Computed values

| Compound | Symmetry | Method | Centroid of the Pr-projected phonon DOS [cm^-1] | Centroid of the Ir-projected phonon DOS [cm^-1] | Centroid of the Ge-projected phonon DOS [cm^-1] |
|---|---|---|---|---|---|
| PrIr2Ge2 | P4/nmm | r2SCAN meta-GGA | 103 | 118 | 194 |